With PBEsol+D3(BJ), we obtain for GeH3Br [Cmc21] a cell volume per atom of 15.0 Å^3/atom. With RS-DDH, we obtain for cubic RbKZnTe [F-43m, cubic] (lattice fixed to that of RbKHgTe) a theoretical electronic band gap of 2.47 eV.